Simulation summary

[DFT-PBE] monoclinic BaPd2As2 (C2/m): mean atomic volume = 22.1 A^3/atom
[DFT-PBEsol] tetragonal Ba2SnGeO6 (P4/mmm), SL with (m, n) = (2, 2): mean atomic volume = 13.2 A^3/atom
[DFT-PBE] Mn6Hg2CN (P4/mmm): magnetization M = 1.87 Bohr magnetons per atom
[DFT (LDA)] PtSSe, two-dimensional structure (remark: doubtful): CBM depth below vacuum = 5.09 eV
[PBE0@PBE] WO2, sheet, two layers, turned 180°, O over W: calculated band gap Eg = 2.72 eV
[r2SCAN+rVV10] GaTe, sheet, two layers, turned 180°, Te over a hollow: VBM depth below vacuum = 5.03 eV
[DFT-PBE] tetragonal CuAgAl2Se4 (I-4), SL with (m, n) = (1, 1): conduction-band effective mass = 0.12 m0
[DFT-PBE] tetragonal Y3Si2F (P-4m2): density of states within about 0.4 eV of the Fermi energy = 0.671 states/eV per atom
[DFT (LDA)] GeBi2Te4, two-dimensional structure, two monolayers stacked with a 180° twist, tellurium above deeper-lying tellurium (remark: doubtful): VBM depth below vacuum = 5.11 eV
[PBEsol+D3] trigonal In3GaTe2S2 (P3m1) (remark: doubtful: the gap is so narrow that the bands may be inverted): hole effective mass (harmonic mean over directions) = 0.386 m0
[MACE-MPA-0 (machine-learned potential)] trigonal BaMg2Bi2 (P-3m1): formation enthalpy = -0.61 eV atom⁻¹
[DFT-PBE] Cd2MnNiS4 (P3m1), 1 + 1 superlattice: formation enthalpy = -0.44 eV atom⁻¹
[PBE0] wurtzite MgSe (P63mc): calculated band gap Eg = 4.31 eV [experiment: MgSe (zincblende, F-43m): band gap = 4.0 eV]
[DFT-PBE] orthorhombic Al4P3As (Amm2): formation enthalpy = -0.59 eV atom⁻¹
[PBE+D3(BJ)] PtPdTe2Se2 (P2), 2 + 2 superlattice: ρ_calc = 9.015 g/cc, average nearest-neighbour interatomic distance = 2.589 angstrom, unit cell dimension a = 4.964 angstrom, lattice constant b = 7.804 angstrom, lattice constant c = 6.797 angstrom, β (conventional cell) = 91.01 deg
[rev-vdW-DF2] orthorhombic Ge2SeS (Pmc21): hole effective mass (harmonic mean over directions) = 0.444 m0
[DFT-PBEsol] anatase HfO2: bulk modulus B = 191 GPa [experiment: HfO2 (PbCl2 type, Pnma): bulk modulus = 340 GPa]
[MACE-MPA-0 (machine-learned potential)] W6ReMo (P-4m2), 1 + 1 superlattice: formation enthalpy = 0.13 eV atom⁻¹
[DFT-PBE] tetragonal SnGeSi4 (I-4m2), SL with (m, n) = (1, 1): formation enthalpy = 0.10 eV atom⁻¹
[HSE06@PBE] orthorhombic Al2GaP2As (Imm2): calculated band gap Eg = 2.14 eV
[DFT (LDA)] monoclinic In2Al2AsP2Sb (Pm) (remark: doubtful: it includes the strain energy of another functional's geometry): formation enthalpy = -0.27 eV atom⁻¹
[PBE+D3(BJ)] Bi2Se2Te, two-dimensional structure, parallel-stacked bilayer, Se on top of Bi: unit cell dimension a = 4.203 angstrom, average nearest-neighbour interatomic distance = 2.939 angstrom, geometric thickness (center to center of the outermost atoms) = 17.38 angstrom, vertical separation of the two layer centers = 10.08 angstrom
[DFT (LDA)] AgCuNiSn (Pm), 4 + 4 superlattice: density of states within about 0.4 eV of the Fermi energy = 0.462 states/eV per atom
[rev-vdW-DF2] PbCl2, two-dimensional structure, parallel-stacked bilayer, Cl on top of Pb: VBM depth below vacuum = 7.46 eV
[MACE-MPA-0 (machine-learned potential)] rhombohedral TaHfVC2 (R3m): bulk modulus B = 221 GPa
[MACE-MPA-0 (machine-learned potential)] PbSb2Te4, two-dimensional structure (remark: doubtful: it includes the strain energy of another functional's geometry): formation enthalpy = -0.22 eV atom⁻¹
[PET-OMat-S+D3(BJ) (machine-learned potential)] CdHgZn2Se2Te2 (Pmm2), 1 + 1 superlattice: mean atomic volume = 28.5 A^3/atom
[rev-vdW-DF2] monoclinic SnGe3S2TeSe (Pm), SL with (m, n) = (1, 1): average bond length from Se to its 3 closest atoms = 2.619 angstrom, average bond length from Te to its 3 closest atoms = 2.859 angstrom
[DFT (LDA)] monoclinic SiGeTeS3 (P2), SL with (m, n) = (2, 2) (remark: doubtful: it includes the strain energy of another functional's geometry): formation enthalpy = -0.38 eV atom⁻¹
[r2SCAN+rVV10] hexagonal WReSe4 (P-6m2) (remark: doubtful: it includes the strain energy of another functional's geometry): formation enthalpy = -0.34 eV atom⁻¹
[DFT-PBE] NbW2CrAsP (P4mm), 1 + 1 superlattice: formation enthalpy = -0.15 eV atom⁻¹
[SevenNet-l3i5 (machine-learned potential)] tetragonal CdZnO2 (P-4m2): mean atomic volume = 14.6 A^3/atom